Compound & Case & Functional & Remark & Shortest Se-Si distance (center to ligand) [Å] & Longest Se-Si distance (center to ligand) [Å] & Si-Se-Si angle [degrees] \\
\hline
gaseous Se(SiMe3)2⁻ & doublet, anion of: bis(trimethylsilyl)selenium & ωB97X-D3(BJ) & the ion is at best metastable & 2.207 & 2.989 & 89 \\